r2SCAN ΔSCF on r2SCAN+rVV10 geometries run on clean (10-10) surface of AlN, surface Al atom (bonded to 3 N, and to P of the adsorbate; level with the adsorbate-free surface's top heavy atom) beside intact adsorbed PH3, θ = 1.08 nm⁻² (remark: its lab check passed, but had no case like this) finished: Al 2p3/2 CLS relative to the substrate component = 0.39 eV, Al 2p3/2 BE shift from the substrate line (initial-state part only) = 0.32 eV, core-hole screening contribution to the Al 2p3/2 BE shift relative to the substrate signal = 0.07 eV
r2SCAN ΔSCF on r2SCAN+rVV10 geometries run on (101)-oriented α-cristobalite SiO2 with a single-silanol surface concentration of 4.9 × 10¹⁴ cm⁻², Al atom (in AlCl2; bonded to 2 Cl, and to 2 O of the surface) of the adsorbed product of the step O-H* + AlCl3 → O-AlCl2* + HCl, θ = 0.61 nm⁻² (remark: not checked against measurements; the product may have lower forms) finished: XPS chemical shift of Al 2p3/2 vs. Al bonded to 3 Cl in AlCl3(g) = -1.62 eV, Al 2p3/2 CLS in the initial-state approximation, relative to Al bonded to 3 Cl in an isolated AlCl3 molecule = -1.01 eV, final-state relaxation contribution to the Al 2p3/2 chemical shift from aluminum bonded to 3 chlorine atoms in the free AlCl3 molecule = -0.61 eV
PBEsol ΔSCF on r2SCAN+rVV10 geometries run on bare NiAl(110), surface Al atom (bonded to 6 Ni and 3 Al, and to N of the adsorbate; 0.2 Å above the adsorbate-free surface's top heavy atom) beside intact adsorbed SiH3(NEt2), coverage 1.08 per nm² (remark: its lab check passed, but had no case like this) finished: Al 2p3/2 CLS relative to the substrate component = 0.44 eV
HSE06 ΔSCF on r2SCAN+rVV10 geometries run on bare α-Al2O3(0001), surface Al atom (bonded to 3 O, and to F of the adsorbate; 0.5 Å above the adsorbate-free surface's top heavy atom) beside reacted MoF6 (split into F4Mo (on Al and O) and 2 × F (on Al)), coverage 0.73 per nm² (remark: its lab check passed, but had no case like this; other products may be lower) finished: Al 2p3/2 CLS relative to the substrate component = -0.17 eV
r2SCAN ΔSCF on r2SCAN+rVV10 geometries run on clean (110) surface of RuAl, surface Al atom (bonded to 6 Ru and 3 Al, and to Cl of the adsorbate; level with the adsorbate-free surface's top heavy atom; one of 2 alike) beside reacted Cl2 (split into 2 × Cl (on Al and Ru)), θ = 1.00 nm⁻² (remark: its lab check passed, but had no case like this; other products may be lower) finished: Al 2p3/2 CLS relative to the substrate component = 0.70 eV, Al 2p3/2 BE shift from the substrate line (initial-state part only) = 0.83 eV, core-hole screening contribution to the Al 2p3/2 BE shift relative to the substrate signal = -0.13 eV